Computed values

RPBE//r²SCAN+rVV10 run on 4H-SiC(0001) with a monolayer of H (one on each outermost Si atom), etch step (*C)3Si• + COF2(g) → (*C)3SiF + COF(g) (the dangling bond taking F from COF2), 0.98 nm² supercell (remark: not checked against measurements; on the hexagonally stacked one of this polytype's two terraces) finished: pre-reaction adsorption energy (negative = favorable) = 0.06 eV, ΔE_rxn with reactants and products at infinite separation = -1.13 eV, E(adsorbed products) − E(separated reactants) = -1.10 eV, E_des of the gaseous product = -0.03 eV
HISS run on monoclinic hafnium dioxide (space group P21/c), vacancy-Ba pair (Vac_O–Ba_Hf), O site type: 3 × Hf at mean 2.08 Å, spin polarization 0 μB at q = 0 and 1 μB at q = -1 (remark: the host also self-traps holes; such values missed their lab check) finished: FWHM at 0 K of the luminescence from hole capture by a centre of charge -1 = 0.52 eV
DFT (r2SCAN) run on amorphous multicomponent oxide with In, Ga and Zn cations in a mole ratio of 3:1:1, O atom (bonded to 1 In, 1 Ga and 2 Zn; 2.92 Å from the defect) at interstitial H (charge -1; as H on metal; nearest metals In at 1.9 Å, In at 2.2 Å, Ga at 2.8 Å, Zn at 2.9 Å and In at 2.9 Å) (remark: not checked against measurements; a learned potential made the glass; usually not the lowest form at this charge; without the cell's charged background, about 0.2 eV higher per unit of positive charge; with the core hole its sign may differ) finished: initial-state O 1s binding energy relative to the average for oxygen in the defect-free film = 0.02 eV, initial-state O 1s core-level shift (CLS) from the same atom's binding energy in the pristine structure = -0.29 eV
hybrid DFT (HSE06) run on rutile SnO2 (space group P42/mnm), Co on Sn's site, charge 0, spin 1/2, about D2h symmetry, nucleus: Sn with 6 O at 2.06 to 2.09 Å, 3.68 Å from the atom with the most spin, mean of 4 alike (remark: the isotropic part lacks core polarization) finished: ¹¹⁹Sn isotropic hyperfine parameter = -47.5 MHz, ¹¹⁹Sn dipolar hyperfine coupling T (A∥ = a_iso + 2T) = -0.27 MHz
HISS run on H_i near the SiO2/4H-SiC interface on the polar c-plane faces, depth 3.1 Å in the amorphous SiO2 from interface 2 with the C-face (000-1) 4H-SiC, bonds to 1 O when charged +1, to 1 O when charged -1 (remark: one site in one model; shallow levels aren't counted; its rebonding leaves an atom further out short of a bond; the H stays a proton, with its electrons on the stack's own atoms) finished: equilibrium defect charge at EF − EV = 0, referenced to the 4H-SiC valence band = 1 e, stable charge state for EF at the 4H-SiC conduction band minimum = -1 e
r²SCAN on HSE06 geometries run on hafnium zirconate (space group Pc), Co substitutional on Hf, polar orthorhombic phase, Hf and Zr in alternate (001) planes, charge -2, spin 3/2, about C1 symmetry, nucleus: O with 2 Zr at 1.98 to 2.08 Å and 1 Co at 2.13 Å, 2.13 Å from the atom with the most spin, mean of 2 alike finished: ¹⁷O quadrupolar coupling constant CQ = 1.32 MHz, local spin population from Voronoi analysis = 0.041 electrons
HSE06 ΔSCF on r²SCAN geometries run on amorphous InGaZnO4, O atom (of those within 4 Å) whose 1s level changes most at an O vacancy holding one H (charge -1; with two electrons trapped on metals) (remark: not checked against measurements; a learned potential made the glass; without the cell's charged background, about 0.2 eV higher per unit of positive charge; most sites may ionize in a larger cell; some sites aren't minima in HSE06; some sites include a lasting rearrangement of the glass; most sites are probably less stable than at charge +1) finished: average O 1s chemical shift from the mean oxygen binding energy in the defect-free film (66 sites) = -0.41 eV, O 1s core-level binding energy shift relative to the O average in the defect-free film (minimum over 66 sites) = -1.33 eV, O 1s BE shift vs. the defect-free film's O mean (highest of 66 sites) = 0.93 eV, average O 1s binding energy of the 6 sites bonded to 2 Ga and 1 Zn minus the average for O in the defect-free film = -0.24 eV, average O 1s binding energy of the 5 sites bonded to 1 Ga and 2 Zn minus the average for O in the defect-free film = -0.68 eV, average O 1s binding energy of the 9 sites bonded to 2 In and 1 Ga minus the average for O in the defect-free film = -0.28 eV
RPBE on r²SCAN geometries run on rhodium aluminide (space group Pm-3m), vacancy-mediated Zr diffusion, substitutional on the Rh site, paired with V_Rh (remark: not checked against measurements; an upper bound; activation energies built on it missed their lab check) finished: 3D migration barrier = 3.40 eV, E_saddle,max (solute hops) − E_min (solute–vacancy pair) = 1.95 eV
PBEsol on HSE06 geometries run on baddeleyite (zirconium oxide), Ta-Ca pair (Ta_Zr–Ca_Zr), charge 0, spin 1/2, about C1 symmetry, nucleus: Zr with 7 O at 2.04 to 2.27 Å, 2.13 Å from the atom with the most spin (remark: this charge is never the stable one) finished: quadrupolar coupling constant of ⁹¹Zr = -13.5 MHz, local spin population from Voronoi analysis = -0.013 electrons
PBE0-D3(BJ)/SMD//B3LYP-D4 run on aqueous cleavage of the Si-H bond of Si(OH)-H on an edge of a ten-atom cage cut from silicon and capped with H, as on a (100) face (a cluster model of silicon) by OH⁻ with N(CH3)4⁺, 3 additional explicit water molecules, 1 M preassociated etchant, associative pathway (remark: this method missed its lab check; the change with temperature is unreliable) finished: log10(k_Eyring/s⁻¹) per bond at 80 °C with 1 mol/L pre-associated etchant = 4.6
PBE0-D4//rev-vdW-DF2 run on solid Zn(C11H22N2OPS)2 (C11H22N2OPS has SMILES CC(C)P([S-])(=NC(=O)N1CCCC1)C(C)C), molecular crystal, sp. gr. P-1, Z(primitive) = 2 (remark: the same calculation in rev-vdW-DF2 missed its lab check on differences between like compounds; melting and decomposition are ignored; this method overstates metal-organics' vapor pressures, on average over tenfold; a very soft mode may overstate the entropy and pressure) finished: log10 of the vapor pressure in Pa at 225 °C = 3.9, log10 of the vapor pressure in Pa at 275 °C = 5.5, log10 of the vapor pressure in Pa at 325 °C = 6.8
PBEsol on r²SCAN geometries run on elemental silver (space group Fm-3m), vacancy-mediated Li diffusion, substitutional on the Ag site, paired with V_Ag (remark: not checked against measurements) finished: 3D migration barrier = 0.69 eV, E_saddle,max (solute hops) − E_min (solute–vacancy pair) = 0.32 eV, solute–vacancy binding energy (positive = attractive) = 0.00 eV